{"compound": "orthorhombic SrNiCu4", "space_group": "Cmmm", "method": "r2SCAN meta-GGA", "formation energy [eV/atom]": -0.1}
{"compound": "Sc2CoSi2", "space_group": "C2/m", "method": "r2SCAN meta-GGA", "formation energy [eV/atom]": -0.8}
{"compound": "trigonal Cd3Sn2TeI4Br4", "space_group": "P-3m1", "method": "r2SCAN+rVV10", "formation energy [eV/atom]": -0.7}
{"compound": "cubic Mg3ZnO4", "space_group": "Pm-3m", "method": "r2SCAN+rVV10", "formation energy [eV/atom]": -2.7}